When Ga–N bond cleavage in GaCl2(H2O)-NHGa(OH)2(H2O) (a cluster model of GaN) by H3PO4 in aqueous solution (3 additional explicit water molecules, 1 M etchant, pathway in which the metal first binds the incoming group) is calculated with PBE0-D3(BJ)/SMD//B3LYP-D4 (remark: this method missed its lab check; the change with temperature is unreliable; the metal has fewer neighbors than in many solids, so may react far more easily than its film; the metal may hold too few waters; ωB97M-V's barriers on metals are below measured ones; forms with a further bridge, which can be much lower, were left out), the log10(k_Eyring/s⁻¹) per bond at 80 °C with 1 mol/L etchant is 3.5 and the log10(k_Eyring/s⁻¹) per bond at 160 °C with 1 mol/L etchant is 5.0.

We ran r²SCAN on a hafnium–oxygen divacancy (V_Hf–V_O) in m-HfO2 (3-fold Hf-coordinated O site, mean distance 2.08 Å, total magnetic moment 1 μB for q = +1 and 0 μB for q = 0) (remark: this method missed its lab check) and found that its E(+1/0) - E_VBM is 0.61 eV and its E_CBM - E(+1/0) is 3.98 eV.

We ran r²SCAN on a Zn atom (bonded to 4 O; 3.31 Å from the defect) at an O vacancy (charge +2; the missing O was bonded to 1 In, 2 Ga and 1 Zn; nearest metals Ga at 2.1 Å, Ga at 2.3 Å, In at 2.7 Å, Ga at 3.0 Å and Zn at 3.0 Å) in amorphous In-Ga-Zn oxide (In:Ga:Zn = 2:1:1) (remark: such values missed their lab check; a learned potential made the glass; includes a lasting rearrangement of the glass; the sign means little, as η is near 1) and found that its C_Q(⁶⁷Zn) is -15.8 MHz and its EFG tensor asymmetry is 0.99.

When NH* decomposition to H* + N* on Si-terminated HfSi(210) (axis convention b < c < a) is calculated with harmonic transition-state theory on rev-vdW-DF2 (remark: this method missed its lab check on barriers), the log10 k_f(200 °C) in s⁻¹ is -2.8, the log10 k_f(300 °C) in s⁻¹ is 0.0, the log10 k_f(400 °C) in s⁻¹ is 2.0 and the base-10 logarithm of the per-site reverse rate constant in s⁻¹ at 300 °C and unit coverages is 2.4.